Calculated properties

[SCAN] KAg3Se2(110) surface (C2/m), d_slab = 12.7 Å: E_vac − E_CBM = 3.22 eV
[r²SCAN+rVV10] zincblende mercuric sulfide(110) surface, d_slab = 4.2 Å: ionisation energy = 5.75 eV; vs experiment: HgS (phase not stated): ionisation energy = 5.9 eV (photoelectric threshold)
[r2SCAN] Na4MgZnSi2O8 (P1) (remark: doubtful): directional harmonic mean hole mass ⟨1/mh*⟩⁻¹ = 6.086 mₑ
[PBEsol] beta-MnO2 (P42/mnm), neutral Mn vacancy, 24-atom cell, Mn-rich: E_form = 7.39 eV
[PBEsol] delta-titanium mononitride(110) surface, d_slab = 9.0 Å: DOS within ~0.2 eV of EF = 0.392 states/eV per atom
[PET-MAD-S 1.6 (machine-learned potential)] Rb2CaZnBr6 (Fm-3m): E_f = -1.90 eV/atom
[PBE] wurtzite aluminium phosphide(10-10) surface, d_slab = 16.8 Å: ionisation energy = 5.68 eV
[PBE] La3YO6 (Pm), neutral La vacancy (site 1 of 3), 30-atom cell (remark: doubtful): total magnetization of the cell = 3 μB
[LDA] SnSi5N8 (Pm) (remark: doubtful: it includes the strain energy of another functional's geometry): E_f = -1.17 eV/atom
[PBE] TiMoAl6 (C2/m), neutral O interstitial, 24-atom cell, from the pure elements: E_form = -1.82 eV
[HSE06@PBE] In4TeS3, 2D sheet: calculated VBM–CBM gap = 2.56 eV
[SCAN] Hf2S3Se, sheet: ionisation energy = 6.36 eV
[PBEsol] MgCd, (110) slab, roughly 8 Å in thickness, outermost Cd sites occupied by Pb: DOS within ~0.2 eV of EF = 0.335 states/eV per atom
[PBEsol] CdO (F-43m), (110) surface, 7.3 Å film: ionisation energy = 5.78 eV
[PBEsol] rocksalt barium telluride: a-axis length = 6.954 Å, crystallographic density Dx = 5.233 g/cc, average distance from each atom to its closest neighbor = 3.477 Å, mean interatomic distance between tellurium and its 6 nearest neighbouring atoms = 3.477 Å; vs experiment: a = 6.99 Å (rock-salt, 298 K), density = 5.13 g/cm³ (298 K)
[PBE] HZO (P-4m2), neutral Zr-site vacancy (VZr), supercell size: 24 atoms: total magnetization of the cell = 4 μB, largest single-site spin moment (m_max) = 0.574 μB
[r2SCAN] w-aluminum nitride, neutral Al-site vacancy (VAl), in the nitrogen-rich limit, using a cell of 36 atoms (remark: doubtful): E_form = 6.19 eV
[PET-MAD-S 1.6 (machine-learned potential)] ThGeSe (I4/mmm), In replacing Ge (InGe), substituted fraction x = 1/10: substitutional energy = 0.82 eV
[rSCAN] SnGe3 (P6_3mc), neutral Ge-site vacancy (VGe) (next to 1 Ge and 3 Sn), in the germanium-rich limit, using a cell of 32 atoms (remark: doubtful: it includes the strain energy of another functional's geometry): E_form = 1.69 eV
[PBE+D3(BJ)] Sc2SeTe2 (R3m), 2D sheet, number of layers: 2 (remark: doubtful): E_vac − E_CBM = 4.67 eV
[SevenNet-l3i5 (machine-learned potential)] FeCo2Ni (P4/mmm): arithmetic mean of the Voigt and Reuss shear moduli = 121.0 GPa, Young's modulus (Voigt–Reuss–Hill average) = 333.8 GPa, elastic stiffness constant C11 = 668.0 GPa, elastic stiffness constant C12 = 278.2 GPa, elastic stiffness constant C13 = 405.7 GPa, elastic stiffness constant C33 = 665.5 GPa
[PBE] Cs4Ga3BSe12 (P1): conduction-band effective mass = 0.77 mₑ
[optB88-vdW] hexagonal tantalum diboride, neutral interstitial O (O_i), supercell size: 24 atoms: DOS within ~0.4 eV of EF = 0.280 states/eV per atom
[PBEsol] ZB indium(III) phosphide(110) surface, d_slab = 16.9 Å: E_vac − E_CBM = 4.36 eV; vs experiment: electron affinity = 4.38 eV (single crystal, (110) face, photoelectric threshold minus gap)